Simulation summary

LiSr4Ta2NbO12 [I4/mmm, No. 139]; PBEsol (remark: doubtful); harmonic mean of the directional hole effective masses 1.255 m₀
La2W2O9 [P-1]; LDA (remark: doubtful: it includes the strain energy of another functional's geometry); formation energy -3.15 eV atom⁻¹; vs experiment: formation enthalpy = -2.955 eV/atom
CaPtP [P63/mmc, No. 194]; PBEsol; bulk modulus B 101 GPa
Mn2Fe4CoNiPd4 [Pmm2, No. 25]; HSE06; magnetic moment per atom 2.06 Bohr magnetons per atom
Ti2SiAsTe2, neutral missing Si atom (v_Si) in a sheet, 24-atom supercell; PBEsol; near-Fermi-level density of states (DOS, window half-width ≈ 0.4 eV) 0.497 states/eV per atom
MgSiO3 ilmenite, As-on-Mg substitution (As_Mg), substitution level 1/8; r2SCAN+rVV10; net spin magnetic moment per cell 1 μ_B; largest atomic spin magnetic moment 0.329 μ_B
Mg5P8 [C2/m], neutral P vacancy (site 3 of 3), 26-atom cell, P-rich; r²SCAN; E_f 1.72 eV
PbZrO3 [P21/c, No. 14]; HSE06; unit-cell edge length a 7.151 Å; unit-cell edge length b 5.555 Å; unit-cell edge length c 7.648 Å; mass density 7.658 g/cm³; nearest-neighbor distance averaged over all atoms 2.093 Å; lattice angle β of the conventional cell 98.44 deg; vs experiment: PbZrO3 (Pbam): density = 8.3 g/cm³
TaPbSeS [C2/m, No. 12]; r²SCAN; mass density 8.933 g/cm³; nearest-neighbor distance averaged over all atoms 2.625 Å; unit-cell edge length a 37.30 Å; unit-cell edge length b 3.417 Å; unit-cell edge length c 5.895 Å; lattice angle β of the conventional cell 98.97 deg
Zr6ZnSb2 [P31m, No. 157]; r2SCAN+SOC; near-Fermi-level density of states (DOS, window half-width ≈ 0.4 eV) 0.665 states/eV per atom
CrIr4 [I4/m], (001) surface, 5.7 Å film; PBEsol; magnetic moment per atom 0.28 Bohr magnetons per atom
MgTaRh2 [P4/mmm, No. 123], (110) surface, 8.6 Å thick film; PBEsol+SOC; work function φ 4.50 eV